{"compound": "AgCu2Sn (010)", "space_group": "P21/m", "system": "8.9 Å film", "method": "revPBE", "surface energy per unit area [J/m2]": 0.8}
{"compound": "MoCo2B4", "space_group": "Immm", "system": "(001) surface, 18.5 Å film", "method": "GGA-PBEsol", "surface energy per unit area [J/m2]": 2.7}
{"compound": "FeB-type YPt (010)", "space_group": "Pnma", "system": "9.0 Å film", "method": "r2SCAN meta-GGA", "remark": "doubtful: it includes the strain energy of another functional's geometry", "surface energy per unit area [J/m2]": 1.5}
{"compound": "MoFe (010)", "space_group": "Cmme", "system": "8.3 Å film", "method": "GGA-PBE", "remark": "doubtful: it includes the strain energy of another functional's geometry", "surface energy per unit area [J/m2]": 2.4}
{"compound": "PdPtTe2 (11-20)", "space_group": "P-3m1", "system": "6.3 Å film", "method": "GGA-PBEsol", "surface energy per unit area [J/m2]": 0.6}
{"compound": "Mg4Se3Te (010)", "space_group": "Cm", "system": "10.7 Å film", "method": "GGA-PBEsol", "surface energy per unit area [J/m2]": 0.4}
{"compound": "Zr2Ta3", "space_group": "R-3m", "system": "(0001) surface, 9.8 Å film", "method": "SevenNet-0 (machine-learned potential)", "surface energy per unit area [J/m2]": 1.8}
{"compound": "Sr3AlN3", "space_group": "P63/m", "system": "(0001) surface, 13.3 Å film", "method": "GGA-PBE", "remark": "doubtful: it includes the strain energy of another functional's geometry", "surface energy per unit area [J/m2]": 0.5}
{"compound": "TiSiO4", "space_group": "Pmc21", "system": "(010) surface, 15.3 Å film", "method": "SevenNet-l3i5 (machine-learned potential)", "surface energy per unit area [J/m2]": 1.2}
{"compound": "Li2Bi2Se3S (100)", "space_group": "Imm2", "system": "8.4 Å film", "method": "PET-OMAD-S (machine-learned potential)", "surface energy per unit area [J/m2]": 0.3}
{"compound": "trigonal Te", "space_group": "P3121", "system": "(10-11) surface, 14.8 Å film", "method": "TPSS", "remark": "doubtful: it includes the strain energy of another functional's geometry", "surface energy per unit area [J/m2]": 0.5}
{"compound": "IrPtAl2 (110)", "space_group": "P4/mmm", "system": "8.2 Å film", "method": "GGA-PBE", "surface energy per unit area [J/m2]": 1.8}
{"compound": "In3GaBi4 (001)", "space_group": "I-42m", "system": "9.8 Å film", "method": "r2SCAN+D3(BJ)", "remark": "doubtful: it includes the strain energy of another functional's geometry", "surface energy per unit area [J/m2]": 0.3}
{"compound": "211 MAX phase V2AlC (10-10)", "system": "5.0 Å film", "method": "PET-OMAD-S (machine-learned potential)", "surface energy per unit area [J/m2]": 3.1}
{"compound": "thortveitite-type Cd2V2O7 (110)", "system": "11.1 Å film", "method": "TPSS", "remark": "doubtful: it includes the strain energy of another functional's geometry", "surface energy per unit area [J/m2]": 0.3}
{"compound": "Ti2W3", "space_group": "C2/m", "system": "(100) surface, 12.9 Å film", "method": "EAM (force field)", "surface energy per unit area [J/m2]": 2.7}